NaLi$_3$NpO$_5$ (space group No. 8); DFT-HSE06 (remark: doubtful: it includes the strain energy of another functional's geometry); mixing energy relative to Na$_4$NpO$_5$ and Li$_4$NpO$_5$ in the I4/m structure: 29.45 meV per atom